Calculated properties

With r2SCAN+rVV10, we obtain for an α-silver gallium oxide(01-12) slab in R-3m a valence band maximum below the vacuum level of 5.5 eV.
Calculations on a Ba2BiInSe5(010) slab in Cmc21 with r2SCAN+rVV10 yield a valence band maximum below the vacuum level of 5.5 eV.
With r2SCAN+D4, we obtain for a Bi2AsS2(001) slab in P-1 a valence band maximum below the vacuum level of 6.0 eV.
Calculations on a zinc-blende mercuric selenide(100) slab with r2SCAN+rVV10 yield a valence band maximum below the vacuum level of 5.5 eV. Experiment gives HgSe (F-43m) an ionisation energy of 5.8 eV (photoelectric threshold).
With r2SCAN, we obtain for a SrGaAlSe4(100) slab in P4/nbm a valence band maximum below the vacuum level of 6.3 eV.
With r2SCAN, we obtain for the (31-1) surface of Ni3In2O8 in C2/m a valence band maximum below the vacuum level of 6.1 eV.
With r2SCAN, we obtain for a SrZn7O8(11-20) slab in P3m1 a valence band maximum below the vacuum level of 5.3 eV.
Calculations on the (001) surface of RbFeF4 in P4/mmm with r2SCAN+U yield a valence band maximum below the vacuum level of 6.3 eV.
With r2SCAN+rVV10, we obtain for a stannite copper magnesium tin selenide(001) slab a valence band maximum below the vacuum level of 5.1 eV.
With r2SCAN+rVV10, we obtain for a Bi2SeS5(110) slab in Cmcm a valence band maximum below the vacuum level of 6.1 eV.
With r2SCAN, we obtain for a Ba2MnTe3(101) slab in Pnma a valence band maximum below the vacuum level of 3.5 eV.
With r2SCAN+rVV10, we obtain for a PbGeSe2(110) slab in Pmc21 a valence band maximum below the vacuum level of 5.0 eV.
With r2SCAN, we obtain for a CdGa4As4S(11-20) slab in R3m a valence band maximum below the vacuum level of 5.3 eV.
With r2SCAN, we obtain for the (110) surface of K2SnTe3 in Cmce a valence band maximum below the vacuum level of 5.0 eV.
With r2SCAN, we obtain for a CaNi2F6(10-11) slab in P-31m a valence band maximum below the vacuum level of 6.5 eV.
With r2SCAN+rVV10, we obtain for the (010) surface of CsYCdSe3 in Cmcm a valence band maximum below the vacuum level of 3.2 eV.
Calculations on a Ca2CuZn2P3(0001) slab in P63/mmc with r2SCAN+rVV10 yield a valence band maximum below the vacuum level of 3.9 eV.
Calculations on a CuMnVO4(010) slab in Cmcm with r2SCAN+U yield a valence band maximum below the vacuum level of 6.3 eV.
With r2SCAN+rVV10, we obtain for a Ca2PI(0001) slab in R-3m a valence band maximum below the vacuum level of 5.2 eV.
With r2SCAN+rVV10, we obtain for an AgMg2GaS4(102) slab in I-42m a valence band maximum below the vacuum level of 5.9 eV.
Calculations on the (001) facet of Ca2CuO3 (dicalcium cuprate) in Immm with r2SCAN yield a valence band maximum below the vacuum level of 3.2 eV.
With r2SCAN+rVV10, we obtain for the (100) surface of SO3 in P21/c a valence band maximum below the vacuum level of 9.7 eV.
With r2SCAN+rVV10, we obtain for a Ga3SiCN3(010) slab in Pm a valence band maximum below the vacuum level of 4.9 eV.
With r2SCAN+rVV10, we obtain for the (0001) surface of KSbTeO6 in P-6c2 a valence band maximum below the vacuum level of 5.9 eV.
With r2SCAN+rVV10, we obtain for a CdBeS2(100) slab in Pna21 a valence band maximum below the vacuum level of 6.5 eV.
With r2SCAN+rVV10, we obtain for an AlGeTe(0001) slab in R-3m a valence band maximum below the vacuum level of 5.0 eV.
With r2SCAN+rVV10, we obtain for the (011) facet of SrGa2S4 (strontium thiogallate) in Cccm a valence band maximum below the vacuum level of 6.7 eV.
With r2SCAN, we obtain for a Zn5SeS4(120) slab in I-4 a valence band maximum below the vacuum level of 6.2 eV.
Calculations on a Tl2SnSeS2(100) slab in C2/m with r2SCAN yield a valence band maximum below the vacuum level of 5.5 eV.
With r2SCAN, we obtain for an Al2SnTe(110) slab in I-42d a valence band maximum below the vacuum level of 4.8 eV.
Calculations on a ZnIn2SnO6(111) slab in Ibca with r2SCAN yield a valence band maximum below the vacuum level of 6.4 eV.
Calculations on a Li2CdGeS4(010) slab in Pmn21 with r2SCAN yield a valence band maximum below the vacuum level of 6.3 eV.